Computed values

MgNi₃Ge₂ (#194) by HSE -> theoretical band gap 0.00 eV
Ti₂VIr (#123) by r²SCAN -> net magnetic moment 0.00 μB/atom
Ta₄SiSb₂ (#140) by r²SCAN -> electrons per atom (filled shells, Ta 5d) 4.2, band centre from the Fermi level (filled shells, Ta 5d) -2.87 eV, electrons per atom (filled shells, Si 3p) 2.8, band centre from the Fermi level (filled shells, Si 3p) -5.16 eV, electrons per atom (filled shells, Sb 5s) 1.5, band centre from the Fermi level (filled shells, Sb 5s) -10.49 eV
GeP₃ (germanium triphosphide) (#25) by r²SCAN -> mean Bader basin volume (Ge) 15.3 Å³, mean Bader basin volume (P) 17.8 Å³
C₁₅H₁₀F₃N₅O₂ (#2) by r2SCAN+rVV10 -> nearest neighbours (H–N) 1.01 Å, nearest neighbours (C–H) 1.08 Å, nearest neighbours (O–N) 1.23 Å, nearest neighbours (C–N) 1.32 Å, nearest neighbours (C–F) 1.34 Å, nearest neighbours (N–N) 1.34 Å
LiCl₅ (#8) by r2SCAN+rVV10 -> field gradient Vzz (Li) 0.133 ×10²¹ V/m², field gradient's asymmetry (Li) 0.13, quadrupole coupling size (Li) 0.128 MHz, highest NQR line (Li) 0.064 MHz
Pd₄Cu₃Ag₂ (#12) by r²SCAN -> colour CIELAB (L*) 81, colour CIELAB (a*) 0.00, colour CIELAB (b*) 5, colour CIELAB (C*) 5
Na4Bi2O5 (P-1) by r²SCAN -> mean Bader charge (Na) 0.87 e, mean Bader charge (Bi) 1.60 e, mean Bader charge (O) -1.33 e
YRu₄Sn₆ (#121) by r²SCAN -> interband ε2 (3 eV) 18, interband ε2 (5 eV) 12
NaAlP (#12) by r²SCAN -> distance to the next valence band 1.26 eV
Ga₂NpCl₆ (#136) by r2SCAN+U -> mean Bader charge (Ga) 0.80 e, mean Bader charge (Np) 2.35 e, mean Bader charge (Cl) -0.66 e
Rb₂AgCrSe₄ (#70) by r2SCAN+rVV10 -> electrons per atom (filled shells, Se 4p) 4.7, band centre from the Fermi level (filled shells, Se 4p) -2.30 eV